| Compound | Space group | Method | Remark | Energy of formation [eV/atom] | experimental value |
|---|---|---|---|---|---|
| MgO2 | Pa-3, No. 205 | SevenNet-0 (machine-learned potential) | - | -1.67 | formation enthalpy = -148.9 kcal/mol, or -2.152 eV/atom (298 K) |
| GaIn4P4Sb | Imm2, No. 44 | DFT (PBEsol) | - | -0.17 | - |
| CuPd2Pt | Cmmm, No. 65 | PET-OMat-S (machine-learned potential) | - | -0.11 | - |
| AlCdN3Si | P21, No. 4 | SevenNet-l3i5 (machine-learned potential) | - | -0.88 | - |
| RuTa2 | P4/mmm, No. 123 | GAM | - | -0.28 | - |
| GeMgSb2 | I-42d, No. 122 | HSE06 hybrid DFT | - | -0.13 | - |
| Pb4MgS3Se2 | I4mm | DFT (PBEsol) | - | -0.67 | - |
| BaLi4P2 | R-3m, No. 166 | DFT (PBEsol) | - | -0.83 | - |
| Ge2LaPdSi | I4mm, No. 107 | HSE06 hybrid DFT | - | -0.78 | - |
| Ge3TaTi2 | Pmmm, No. 47 | DFT (PBEsol) | - | -0.33 | - |
| Mo2Si | P-31m, No. 162 | TM | - | 0.30 | - |
| AgCuPS4 | I-4, No. 82 | AM05 | doubtful: it includes the strain energy of another functional's geometry | -0.16 | - |